carborundum (SiC) in Cm, #8, aluminum-for-silicon substitution (Al(Si)) (site 6 of 6), 1 in 12; PBEsol+D3 (remark: doubtful); total spin magnetic moment of the cell: 0.491 μ_B; largest atomic spin magnetic moment: 0.084 μ_B
caesium aluminate (CsAlO2) in Fd-3m, #227, mercury-for-aluminum substitution (Hg(Al)), 1 in 8; LAK; total spin magnetic moment of the cell: 1 μ_B; largest atomic spin magnetic moment: 0.207 μ_B
lanthanum sesquioxide (La2O3) in P6/mmm, #191, nitrogen-for-oxygen substitution (N(O)), 1 in 18; r²SCAN; total spin magnetic moment of the cell: 1 μ_B; largest atomic spin magnetic moment: 0.746 μ_B
M'-yttrium orthotantalate in P2/c, #13, neutral antisite yttrium on the tantalum sublattice (Y(Ta)), 24-atom cell; RPBE; total spin magnetic moment of the cell: 2 μ_B; largest atomic spin magnetic moment: 0.487 μ_B